Simulation summary

Crystal & Symmetry & System & Theory & Result \\
\hline
SnSiGe$_2$ & Pmm2 & P = 1.5 GPa & GFN1-xTB (tight binding) & atomic volume 25.0 A^3/atom \\
Ta$_2$MnFeRu$_4$ & I4/mmm & - & r2SCAN & B$_0$ 243 GPa \\